otherwise clean AlN(10-10), reaction B(C2H5)3(g) + NH2* → NH(B(C2H5)2)* + C2H6(g) (exchange with a surface group; the two bonds swap partners) at a surface Al atom, a neighbouring N bears H, 1.23 nm² cell by r2SCAN+rVV10 (remark: not checked against measurements) -> initial-state adsorption energy ΔE_ads (negative if energetically favourable) -1.85 eV, reaction energy from separated reactants to separated products -1.82 eV, ΔE_rxn from separated reactants to products still adsorbed on the surface -2.33 eV, gaseous product desorption energy 0.51 eV
ZrN [Fm-3m, no. 225], Ge at the N position (Ge_N), Δμ_i ≤ 0 and vacancy E_f ≥ 0 as the only bounds on the rich limits, no limits from other compounds by RPBE on r2SCAN geometries (remark: not checked against measurements) -> solution energy of Ge under Zr-rich conditions, relative to bulk Ge 2.71 eV, solution energy of Ge under N-rich conditions, relative to bulk Ge 4.68 eV
amorphous Sc2O3, one N2 molecule, at one cell's lowest site, centred 2.19 Å from the nearest atom of the undisturbed glass, closest contact N to O 2.36 Å, at rest by r2SCAN+rVV10 (remark: a learned potential made the glass; bonds of the glass change; for the intact gas, which may also react with the glass) -> harmonic wavenumber ν̃ of the highest-frequency guest mode in a rigid glass matrix 2390 cm-1, 2nd highest harmonic frequency of the guest (host atoms fixed) 370 cm-1, guest harm. vib. freq. (3rd highest, glass fixed) 290 cm-1, 4th highest harmonic frequency from the guest-only partial Hessian 260 cm-1, 5th highest harmonic frequency from the guest-only partial Hessian 210 cm-1, 6th highest harmonic frequency from the guest-only partial Hessian 170 cm-1
amorphous Ga-Zn-O with Ga:Zn = 1:5, Zn atom (bonded to 4 O; 3.87 Å from the defect) at interstitial H (charge -1; as a hydroxyl; nearest metals Zn at 2.3 Å, Zn at 2.3 Å, Zn at 2.4 Å, Zn at 2.4 Å and Zn at 2.5 Å) by LAK on r2SCAN geometries (remark: such values missed their lab check; a learned potential made the glass; it may ionize in a larger cell; metals trap two of the electrons, and in HSE06 such forms are almost never as stable as charge +1; includes a lasting rearrangement of the glass) -> C_Q (e²qQ/h) of ⁶⁷Zn 31.0 MHz
wurtzite GaN, vacancy–Si complex (V_Ga–Si_Ga), charge 0, C1 symmetry, local vibrational mode: the 5th highest of 7, in a phonon gap by DFT (r2SCAN) (remark: its lab check passed, but had no case like this; the ground state's spin is unsure) -> ω_harm 452 cm-1, wavenumber ν̃ in the harmonic approximation (Si-30 replacing Si-28 on the defect's Si site) 449 cm-1, harmonic wavenumber after ¹⁴N → ¹⁵N isotope substitution at an N site 1.70 Å from the defect Si atom 447 cm-1
RhCl(PF3)2* dissociation into RhCl(PF3)* and PF3* on Rh(100) by r2SCAN+rVV10//rev-vdW-DF2 (remark: the same calculation in rev-vdW-DF2 missed its lab check; a bond is so stretched that an adsorbate may be little more than its pieces; it probably has a faster way to split) -> energy barrier for the surface reaction from the adsorbed initial state 0.07 eV
zinc blende BP [F-43m, no. 216], Ce at the B position (Ce_B) by hybrid DFT (HSE06) -> nearest-neighbour Ce–P distance, charge state 0 2.51 Å, off-center displacement of Ce (charge state 0) 0.85 Å
cubic Y2O3 [Ia-3, no. 206], Ti at the Y position (Ti_Y), charge +2, spin 1/2, on the Y site with 6 O at a mean 2.28 Å, about C1 symmetry, nucleus: O with 4 Y at 2.21 to 2.38 Å, 2.75 Å from the atom with the most spin by hybrid DFT (HSE06) -> principal component of A(¹⁷O) with the smallest absolute value -0.73 MHz, ¹⁷O principal hyperfine coupling constant (middle by magnitude) -0.93 MHz, ¹⁷O A-tensor eigenvalue of largest magnitude -42.6 MHz, core contribution to the ¹⁷O Fermi contact term 11.8 MHz